Computed values

[r²SCAN] SiC (P63mc), single Shockley stacking fault (4,2) on (0001), 6H polytype, Zhdanov numbers counted towards the Si face, with 2×10²⁰ free holes per cm³ (remark: not checked against measurements): planar fault energy = 2.1 mJ/m²
[PBEsol on r²SCAN geometries] Au (Fm-3m), coherent twin boundary on (111) (remark: not checked against measurements): planar fault energy = 15.4 mJ/m²
[HSE06 on r²SCAN geometries] gallium arsenide (F-43m, #216), (111) coherent twin boundary, rotational twin, 3% compressive strain normal to the plane, including the work against the corresponding constant stress (remark: not checked against measurements): planar fault energy = 29.2 mJ/m²
[LDA on r²SCAN geometries] indium arsenide (F-43m, #216), three-layer twin on (111), both boundaries taken together (remark: not checked against measurements): planar fault energy = 34.2 mJ/m²
[HSE06 on r²SCAN geometries] InP (P63mc), inversion domain boundary of the type IDB* on (11-20) (remark: not checked against measurements): planar fault energy = 196 mJ/m²
[LDA on r²SCAN geometries] gallium nitride (P6_3mc, #186), twin-like I3 (T2) stacking fault on (0001) planes (remark: not checked against measurements): planar fault energy = 37.5 mJ/m²
[LDA on r²SCAN geometries] tungsten (Im-3m, #229), (112) coherent twin boundary, εzz = +3% (z ∥ plane normal), enthalpy at the corresponding fixed σzz (remark: not checked against measurements): planar fault energy = 592 mJ/m²
[r²SCAN] indium nitride (P6_3mc, #186), (10-10) IDB*, 2×10²⁰ e⁻/cm³ in the conduction band (remark: not checked against measurements): planar fault energy = 210 mJ/m²